According to HSE06 on r2SCAN geometries, slip by 1/2[1-10] on the (111) plane in silicon carbide (F-43m) (in the glide set) (remark: not checked against measurements; the cell has little or no gap) has a γ_usf with in-plane atomic positions held fixed and relaxation along the plane normal of 9784 mJ/m².